Calculated properties

crystal	symmetry	system	theory	result
TaNb2Co2Al7	#8	+1.5% axial strain along [010] at fixed cross-section	PBEsol	density of states within about 0.4 eV of the Fermi level 0.673 states/eV per atom; energy relative to the unstrained cell 3.083 meV/atom; uniaxial stress, positive in tension 4.576 GPa
HfTiNi2Cu2In2	#115	P-4m2 configuration, 33% heteroatomic pairs	r2SCAN	density of states within about 0.4 eV of the Fermi level 0.404 states/eV per atom; energy relative to the P-4m2 order with 100% unlike pairs 81.04 meV/atom
Y5Ge3	#193	-	rSCAN	density of states within about 0.4 eV of the Fermi level 0.537 states/eV per atom
Ba3HfZr2As6	#12	-	BEEF-vdW	density of states within about 0.4 eV of the Fermi level 0.210 states/eV per atom